When the reaction Si-CH3 + H2O → Si-OH + CH4 of one molecule with one Si-CH3 bond in organosilicate glass (SiCOH) with two methyl groups to three Si (modelled as Si27C18O45H54) (at one 1.83 Å bond picked for a low transition state, with the attacked Si bonded to 3 O and 1 C, and the leaving C to 3 H and 1 Si at angles of 110°, 111° and 113° to the bond) is calculated with r²SCAN on r²SCAN+rVV10 geometries (remark: not checked against measurements; the glass is a bond-switching model), the energy of the molecular precursor state relative to the gas-phase molecule plus the empty glass is -0.26 eV.
We ran PBEsol + transition-state theory with r²SCAN vibrations on Al_Pt-V_Pt pair in Pt₂Al₃ intermetallic (P-3m1, #164) (remark: the same calculation in r2SCAN missed its lab check on diffusion in compounds; a lower path may exist) and found that its log10 of the defect diffusivity in the basal plane in cm²/s at 300 °C is -22.0.
We ran RPBE//rev-vdW-DF2 on the reaction CH3CCHCCH* → CH2CCHCCH* + H* on Co/Si-terminated CoSi(100) (remark: not checked against measurements) and found that its reaction energy with each species adsorbed separately is 0.65 eV.
When O on N's site next to Si on N's site in beta-Si3N4 (P63/m) (charge -2, on the N site with 3 Si at 1.73 to 1.74 Å, atom: O with 2 Si at 1.63 to 1.64 Å, part of the defect) is calculated with r²SCAN ΔSCF (remark: such values missed their lab check), the O 1s XPS chemical shift vs. O on the N site (q = +1) is -4.49 eV, the initial-state contribution to the O 1s core-level shift relative to substitutional O on the N site in charge state +1 is -4.46 eV and the final-state contribution to the O 1s core-level shift relative to O on the N site in charge state +1 is -0.03 eV.
We ran HSE06-D3(BJ)//r²SCAN+rVV10 on the ligand transfer F* + BCl3 → Cl* + BFCl2, which hands Cl to a top Al atom (originally bonded to 5 F) on fivefold-coordinated site on the α-AlF₃ (01-12) surface (cell area 1.92 nm²) (remark: not checked against measurements) and found that its E_ads before reaction (negative = bound) is -0.98 eV and its reaction energy before product desorption, relative to the separated reactants is -0.47 eV.
When an In atom (bonded to 6 O; 3.02 Å from the defect) at interstitial H (charge +1; as a hydroxyl; nearest metals Ga at 2.5 Å, Zn at 2.5 Å, Zn at 2.7 Å, Ga at 2.8 Å and Ga at 3.0 Å) in a-InGaZnO₄ is calculated with HSE06 on r²SCAN geometries (remark: such values missed their lab check, which had only other elements; a learned potential made the glass; includes a lasting rearrangement of the glass), the ¹¹⁵In C_Q is 212 MHz.
When a surface Al atom (bonded to 3 O, and to N of the adsorbate; 0.3 Å above the adsorbate-free surface's top heavy atom; one of 2 alike) beside reacted Ta(NMe2)5 (split into C8H24N4Ta (on Al and O) and C2H6N (on Al)) on pristine α-Al₂O₃(0001) (surface coverage 0.73 nm⁻²) is calculated with HSE06 ΔSCF on r²SCAN+rVV10 geometries (remark: its lab check passed, but had no case like this; its calibration, in a metal, may not carry over; other products may be lower), the Al 2p3/2 core-level binding energy (CLBE, from the surface's pre-adsorption vacuum level, aligned to one measured peak) is 77.91 eV.
When the reaction AlCl* → Al* + Cl* on Al/Ni-terminated NiAl(110) precovered with 10.7 O per nm² (A = 0.94 nm²) is calculated with rev-vdW-DF2 (remark: this method puts whole depositions too far uphill; the surface itself rearranges), the reaction energy with each species adsorbed separately is 1.35 eV.
When Ti(NH₃)Cl* dissociation to Ti(NH₃)* + Cl* on the TiN(100) surface exposing both N and Ti is calculated with r²SCAN+rVV10//rev-vdW-DF2 (remark: the same calculation in rev-vdW-DF2 missed its lab check; the top lies below the separated reactants or products), the activation energy from the adsorbed reactant is 0.98 eV.
When the gas-phase dissociative electron attachment e⁻ + SiMe3(OH) → SiMe2(OH)⁻ + CH3 is calculated with r²SCAN-D4//ωB97X-D3(BJ) (remark: not checked against measurements), the thermochemical threshold at 0 K is 2.92 eV.
When O-site P (P_O) in beta-gallium sesquioxide (charge +2, spin 1/2, on the O site with 3 Ga at a mean 1.91 Å, about C1 symmetry, nucleus: O with 3 Ga at 1.84 to 1.99 Å, 2.87 Å from the atom with the most spin) is calculated with DFT-HSE06 (remark: this charge is never the stable one), the isotropic part of the ¹⁷O hyperfine tensor is -32.7 MHz, the ¹⁷O anisotropic hfi parameter (A∥ − a)/2 is -9.22 MHz, the quadrupolar coupling constant χ of oxygen-17 is 5.44 MHz, the asymmetry parameter η is 0.53, the N↑ − N↓ in the atom's Voronoi cell is 0.059 electrons and the PAW-sphere s spin population of the atom is 0.004 electrons.
When monolayer MoS2, after adsorbing 11.5 Cl per nm² (1.40 nm² cell) is calculated with r²SCAN+rVV10 (remark: a rebuilt layer, which a real surface needn't reach), the pre-modification mean Bader charge, lifted surface S bonded to 1 added Cl is -0.66 e and the average Bader charge after modification on lifted surface S bonded to 1 added Cl is 0.33 e.
We ran DFT-HSE06 on an O vacancy with added NH near the interface of amorphous SiO2 on amorphous InGaZnO4 (model 2) (0.5 Å into the amorphous InGaZnO4 from interface 2) (remark: one site in one model; a metastable level; the glass itself may hold the carrier; the passivant doesn't stay bonded at the defect; this method missed its lab check) and found that its +1/0 trap level above the valence band edge of amorphous InGaZnO₄ is 0.97 eV.
We ran RPBE//r²SCAN+rVV10 on the reaction Mo(CO)6 → Mo(CO)5* + CO* on bare Cu(111) (0.88 nm² cell) (remark: not checked against measurements) and found that its energy change of reaction from isolated reactants to adsorbed products is 0.74 eV.
When the reaction CO* → C* + O* on Ru(0001) precovered with 5.9 CO per nm² (1.02 nm² cell) is calculated with optB88-vdW//rev-vdW-DF2 (remark: the same calculation in rev-vdW-DF2 missed its lab check on clean surfaces' barriers), the activation energy from the adsorbed reactant is 2.13 eV, the reverse activation barrier from the separately adsorbed products is 2.12 eV and the transition-state destabilisation relative to the clean surface, both energies referenced to the gas (positive = less stable) is 0.12 eV.
We ran r²SCAN + T-matrix and Boltzmann transport on Ti on Ga's site in wurtzite GaN (P63mc) (charge +1, no free-carrier scattering, averaged over directions) (remark: this method missed its lab check on dopants that give free carriers; the defect's scattering is probably a little low) and found that its defect density required to reduce the lattice thermal conductivity by 10% at 300 K is 2.6e+19 cm^-3 and its defect density required to reduce the lattice thermal conductivity by 50% at 300 K is 4.5e+20 cm^-3.
We ran DFT-r2SCAN on a regular Si-Si bond with added H and OH near the interface of SiO2 on Si(001) (model 2) (in the silicon, 1.9 Å away from interface 1) (remark: one site in one model; this method missed its lab check) and found that its Si-H bond length, charge state 0 is 1.466 Å, its harmonic wavenumber of the Si-H stretching vibration for charge state 0 is 2346 1/cm, its anharmonic ν̃(Si–H) stretch, charge state 0 is 2295 1/cm, its harmonic vibrational frequency of the Si-D stretch, charge 0 is 1688 1/cm and its Si-D local vibrational mode (LVM) frequency with anharmonic correction, charge state 0 is 1661 1/cm.
We ran PBE0-D3(BJ)/SMD//B3LYP-D4 with no outer waters on the aqueous equilibrium [Ga(H2O)6]³⁺ + CHO2⁻ ⇌ [Ga(CHO2)(H2O)5]²⁺ + H2O (ligand, in any protonation state: formate) (remark: the same calculation in ωB97M-V/SMD missed its lab check; the method's mean absolute error on like measurements is 8.8 log units) and found that its log stability constant (log₁₀ K) at 25 °C is 12.9.
When Ge-site Br (Br_Ge) in zinc-blende GeSi (F-43m, #216) (ordered structure, +1 charge state, defect concentration 1×10²⁰ cm⁻³, electron-phonon scattering neglected) is calculated with HSE06 (partly with r²SCAN force constants) + T-matrix and Boltzmann transport (remark: the same calculation in r2SCAN missed its lab check on dopants that give free carriers; rough, as its electronic state depends on the k-points; the real, disordered material conducts heat much less well; rough, as an atom is too loosely held to be harmonic), the suppression of the phonon thermal conductivity at 300 K is 73 % and the additional thermal resistivity at 300 K is 20 m K/kW.
When the reaction RhH(CO)* → RhH* + CO* on Rh(111) is calculated with rev-vdW-DF2 (remark: this method missed its lab check), the activation energy from the adsorbed reactant is 0.27 eV.
When the reaction O-H* + Ru(EtCp)(NC4H4) → O-Ru(EtCp)* + pyrrole (Ru(EtCp)(NC4H4) = (ethylcyclopentadienyl)(pyrrolyl)ruthenium) at a full inhibitor layer of acetic acid (bound by AcOH + OH* → C2H3O2* + H2O; 0.7 per nm²) on SiOCH, modeled as methylated amorphous SiO₂ with 2.8 Si-CH₃ and 1.4 OH per nm² (10 Pa gas pressure, 1.45 nm² cell) is calculated with transition-state theory on rev-vdW-DF2//r²SCAN+rVV10 (remark: not checked against measurements; one patch of a glass that a learned potential made; the slab may have a lower form; with estimated vibrations), the EA (Arrhenius) for volatile product desorption at 250 °C is 0.84 eV and the log10 k_des (k_des in s⁻¹) for the gaseous product at 250 °C is 9.3.
We ran r²SCAN with semicore states on an In atom (bonded to 5 O at 2.02 to 2.46 Å) in amorphous phase of In-Ga-Zn-O with 2:2:1 cation stoichiometry (defect-free, melt-quenched sample 5) (remark: such values missed their lab check, which had only other elements; a learned potential made the glass; the sign means little, as η is near 1) and found that its ¹¹⁵In C_Q is -220 MHz.
We ran rev-vdW-DF2//r²SCAN+rVV10 on the reaction MoCl5 → MoCl4* + Cl* at a full inhibitor layer of bis(dimethylamino)dimethylsilane (bound by SiMe2(NMe2)2 + 2 H* → SiC4H13N* + C2H7N; 2.0 per nm²) on amorphous WO3 with 4.1 OH per nm² (a model of tungsten's native oxide) (1.46 nm² cell) (remark: not checked against measurements; from a constrained structure, not a true saddle; one patch of a glass that a learned potential made; the reference layer relaxed to a lower form) and found that its activation energy Ea referenced to the adsorbed state is 0.50 eV.
When the elementary step Mo(CO)₄* + * → Mo(CO)₃* + CO* on Si-terminated Mo₅Si₃(110) is calculated with rev-vdW-DF2, the TS Mo···C distance (bond cleavage) is 2.85 Å, the magnitude of the TS imaginary frequency with the slab atoms held fixed is 15 1/cm, the net adsorbate charge at the transition state from Bader analysis is -1.20 e and the ZPE correction to the forward barrier is 0.00 eV.
We ran HSE06 (relaxed in HSE06) on oxygen interstitial (O_i) in amorphous In-Zn oxide with In:Zn = 1:3 (average over sites) (remark: a learned potential made the glass; not checked against measurements, and a related check on crystals missed) and found that its acceptor level (0/−1) below Ec is 0.14 eV, its double acceptor level (−1/−2) below Ec is 0.98 eV, its transition level (0/−2) above Ev is 1.53 eV, its acceptor level (0/−1) above Ev is 1.97 eV and its double acceptor level (−1/−2) above Ev is 1.12 eV.
We ran B3LYP-D4/C-PCM on the second transition state in the aqueous cleavage of the Mo-O bond of MoO2(OH)-OMoO2OH (a cluster model of MoO3) by HF2⁻ with NH4⁺ (3 further explicit waters, etchant at 1 mol/L, its parts already together, a path on which the metal first binds the new group; at this point: Mo-O breaks and 2 H transfers) and found that its Mo–O_LG distance (LG: leaving group) is 2.739 Å and its modulus of the imaginary frequency ωi is 780 1/cm.
We ran ωB97M-V/SMD//B3LYP-D4 on the aqueous cleavage of the In-O bond of In(OH)2(H2O)-OSn(OH)3 (a cluster model of an oxide of In, Ga, Zn or Sn, such as IGZO or ITO) by oxalic acid (3 additional explicit water molecules, 1 M etchant, pathway in which the metal first binds the incoming group) (remark: this method missed its lab check; no saddle was found, so a constrained structure stands in for it; includes the metal's uptake of water; the metal may hold too few waters; forms with a further bridge, which can be much lower, were left out) and found that its electronic energy of the second transition state (formation of the In–O bond) with respect to the isolated reactants is -88.6 kJ mol⁻¹.
When the H interstitial (Hᵢ) in rhombohedral lanthanum aluminium oxide (R-3c, #167) (charge-state-specific ground-state geometry) is calculated with DFT-HSE06 (remark: rough, as the host's stress is far from linear; not checked against measurements), the Fermi level above EV at which the stable charge state changes between +1 and -1, for a hydrostatic volume change of -1.5% is 4.328 eV and the Fermi level above EV at which the stable charge state changes between +1 and -1, for a hydrostatic volume change of +1.5% is 4.290 eV.
We ran DFT-PBEsol on Sr-site co-substituted SrTiO₃ perovskite (1 Bi + 1 Na, 4-f.u. cell) (lowest-energy configuration found, zero stress, space group Pm, pseudocubic axes a ≤ b ≤ c, single-domain response at 0 K and constant strain) (remark: the same calculation in r2SCAN+rVV10 missed its lab check; the cell is polar, so this may be a frozen ferroelectric's response; omits the quantum motion that keeps real SrTiO3 non-polar) and found that its lowest principal value of the static dielectric constant κ is 31.1, its intermediate principal value of the static permittivity tensor is 80.2 and its largest principal static dielectric constant is 95.1.
When an In atom (in C2H6In; bonded to 2 C, and to Cl of the surface) of reacted InMe3 (split into C2H6ClIn (with Cl from the slab, with no bond to the surface) and CH3 (on Si)) on chlorine-passivated Si(111) surface with one Cl per outermost Si atom (surface coverage 0.87 nm⁻²) is calculated with HSE06 ΔSCF on r²SCAN+rVV10 geometries (remark: its lab check passed, but had no case like this; its calibration, in a metal, may not carry over; other products may be lower), the In 3d5/2 core-level binding energy (CLBE, from the surface's pre-adsorption vacuum level, aligned to one measured peak) is 450.23 eV.
We ran ωB97M-V//ωB97X-D3(BJ) on the gas-phase dissociation GeF4(NHMe2)⁻ (in loosely held pieces) → GeF4⁻ + HNMe2 (remark: not checked against measurements) and found that its dissociation energy at 0 K is 0.35 eV.
We ran harmonic transition-state theory on RPBE//rev-vdW-DF2 on Ir(C₂H₄)(acac)(a) → Ir(C₂H₄)(a) + acac(a) on iridium(111) (acac: acetylacetonate) (remark: no saddle, and the path may rise further) and found that its log10(kf/s⁻¹) at 200 °C is 13.0, its log10(kf/s⁻¹) at 300 °C is 13.1, its log10(kf/s⁻¹) at 400 °C is 13.1 and its log10 of the reverse rate constant in s⁻¹ at 300 °C, per site at unit coverages is 10.9.